Simulation summary

W3NbTa2 (#6) was studied in PET-OMat-S (machine-learned potential), where its energy relative to the composition-weighted average of NbW and TaW in their Amm2 forms equals -8.720 meV per atom.